Computed values

Sc4PtZn3 (space group P4/mmm) was studied in DFT (r2SCAN), where its 3d-projected electron count per Sc site in the occupied bands equals 2.1, its barycentre of the filled part of the Sc 3d band referenced to the Fermi energy equals -1.90 eV, its 5d-projected electron count per Pt site in the occupied bands equals 9.0, its barycentre of the filled part of the Pt 5d band referenced to the Fermi energy equals -3.90 eV, its 3d-projected electron count per Zn site in the occupied bands equals 9.9 and its barycentre of the filled part of the Zn 3d band referenced to the Fermi energy equals -7.25 eV.
Within DFT (r2SCAN), tetragonal La2Pt4Al3Ge (space group P-4m2) is found to have an imaginary part of the interband dielectric function at 3 eV of 7.6 and an imaginary part of the interband dielectric function at 5 eV of 8.1.
Within DFT (r2SCAN), MnPt12Cu3 (space group P4/mmm) is found to have a plasma frequency of 5.51 eV, a square root of the mean-square Fermi velocity of 4.58 ×10⁵ m/s, a ρλ of 8.38 ×10⁻¹⁶ Ω m², a minimum plasma frequency of 5.33 eV, a Drude plasma energy (maximum over directions) of 5.59 eV and a ρλ product along the best axis of 8.00 ×10⁻¹⁶ Ω m².
rhombohedral K5ClF4 (space group R-3m) was studied in hybrid DFT (HSE06), where its calculated minimum direct band gap equals 6.06 eV and its calculated band gap including spin-orbit coupling equals 6.02 eV.